DFT results

[rigid-ion Morse (force field)] orthorhombic MgZr₂O₅(001) surface in Cmcm, 5.2 Å slab: surface energy = 2.6 J/m2
[MACE-MPA-0 (machine-learned potential)] orthorhombic ordered TaAs₀.₅P₀.₅(010) surface in Imm2, 5.1 Å slab: surface energy = 2.2 J/m2
[PET-MAD-S 1.6 (machine-learned potential)] rhombohedral TaHgS₂(11-20) surface in R-3m, 8.3 Å slab: surface energy = 0.5 J/m2
[DFT-PBEsol] tetragonal VTaC₂(110) surface in P4/mmm, 8.7 Å slab (remark: doubtful: it includes the strain energy of another functional's geometry): surface energy = 1.6 J/m2
[DFT (r2SCAN)] rutile (TiO₂), (110) facet, 6.4 Å slab (remark: doubtful: it includes the strain energy of another functional's geometry): surface energy = 0.5 J/m2 [measured: TiO2 (rutile, P42/mnm): mean surface energy = 2.2 J/m² (anhydrous surface)]
[DFT-PBEsol] Al2PAs in Cm, (010) surface, 6.0 Å film (remark: doubtful: it includes the strain energy of another functional's geometry): surface energy = 0.9 J/m2